First-principles data

Q: What does one-shot HSE06 on r2SCAN+rVV10 orbitals and geometries give for a substrate-free Hf₀.₅Zr₀.₅O₂ film 8 cation layers thick, cut parallel to the (100) plane of the tetragonal P42/nmc crystal (hkl relative to a 3.6 Å × 3.6 Å × 5.2 Å cell, alternating Hf and Zr cation planes, each surface covered with 3 H₂O per 37 Å² cell) (remark: not checked against measurements)?
A: The energy of the crystal that it was cut from relative to the bulk monoclinic (P21/c) phase is 125.5 meV per cation.

Task: estimate the r2SCAN on r2SCAN+rVV10 geometries result for a free-standing (110) film of 6 cation layers cut from tetragonal (P42/nmc) HfO2 (indexed on a 3.6 × 3.6 × 5.2 Å cell, with 1 × (O added as a peroxide) on each face per 26 Å² cell) (remark: not checked against measurements).
Answer: energy of the crystal that it was cut from relative to the bulk monoclinic (P21/c) phase 147.5 meV per cation

Task: estimate the PBEsol on r2SCAN+rVV10 geometries result for a freestanding ZrO₂ membrane with (011) faces and 8 cation layers, derived from the polar oIII polymorph (Pca2_1) (polar c axis, 1 × (3 O → 2 N) per 38 Å² cell on each surface) (remark: not checked against measurements).
Answer: energy of the crystal that it was cut from relative to the bulk monoclinic (P21/c) phase 52.3 meV per cation